According to r2SCAN ΔSCF on r2SCAN+rVV10 geometries, a surface Y atom (bonded to 5 O, and to 2 O of the adsorbate; 1.4 Å below the adsorbate-free surface's top heavy atom) beside reacted acetylacetone (enol) (split into C5H7O2 (on Y) and H (on O)) on OH-terminated bixbyite Y2O3(111) with a bridging OH density of 3.1 nm⁻² (at a coverage of 0.52/nm²) (remark: its lab check passed, but had no case like this; other products may be lower; less sure for a transition metal in a compound) has an E_B(Y 3d5/2) − E_B(substrate Y 3d5/2) of 0.66 eV, an initial-state term of ΔE_B(Y 3d5/2) relative to the substrate line of 0.63 eV and a final-state term of ΔE_B(Y 3d5/2) relative to the substrate peak of 0.03 eV.